DFT results

Formula  Symmetry  Case  Functional  Result
L12 titanium trialuminide  Pm-3m  -0.5% strain applied along the [110] axis  revTPSS  mean density of states in a window of roughly ±0.2 eV centred on EF 0.579 states/eV per atom; mean Fermi speed 5.232 10⁵ m/s; ΔE vs. the undeformed cell 0.362 meV/atom; uniaxial stress (tension positive) -1.046 GPa
A15 BiNb3  -  -  r2SCAN  mean density of states in a window of roughly ±0.2 eV centred on EF 0.368 states/eV per atom; arithmetic mean of the Voigt and Reuss shear moduli 71.51 GPa; VRH Young's modulus 188.0 GPa; elastic stiffness constant C11 305.4 GPa; elastic stiffness constant C12 100.4 GPa; elastic stiffness constant C44 56.02 GPa
Cu2Ti  Fd-3m  -  HSE06  mean density of states in a window of roughly ±0.2 eV centred on EF 0.445 states/eV per atom; spin polarisation near the Fermi level -7.35 %; maximum atom-resolved spin moment 1.685 Bohr magnetons
PdSe (palladium monoselenide)  P42/mmc  -  vdW-DF2  mean density of states in a window of roughly ±0.2 eV centred on EF 0.591 states/eV per atom; mean Fermi speed 2.111 10⁵ m/s
V2Ta2CN  P3m1  -  PBEsol  mean density of states in a window of roughly ±0.2 eV centred on EF 0.434 states/eV per atom; arithmetic mean of the Voigt and Reuss shear moduli 131.2 GPa; VRH Young's modulus 335.9 GPa; elastic stiffness constant C11 473.6 GPa; elastic stiffness constant C12 146.3 GPa; elastic stiffness constant C13 146.4 GPa
Mg3Cu2Zn  Cmmm  on the lattice of Mg3Au2Zn  r2SCAN  mean density of states in a window of roughly ±0.2 eV centred on EF 0.291 states/eV per atom; isotropically averaged Drude plasma energy 7.844 eV; direction-averaged resistivity scaling figure of merit (ρ0λ) 9.895 10⁻¹⁶ Ω m²
InAg2Hf  F-43m  -  r2SCAN  mean density of states in a window of roughly ±0.2 eV centred on EF 0.468 states/eV per atom; mean Fermi speed 5.158 10⁵ m/s; isotropically averaged Drude plasma energy 4.682 eV; direction-averaged resistivity scaling figure of merit (ρ0λ) 13.79 10⁻¹⁶ Ω m²
TaMo3  P2/m  -  PBEsol  mean density of states in a window of roughly ±0.2 eV centred on EF 0.452 states/eV per atom; mean Fermi speed 7.340 10⁵ m/s; isotropically averaged Drude plasma energy 7.230 eV; direction-averaged resistivity scaling figure of merit (ρ0λ) 8.355 10⁻¹⁶ Ω m²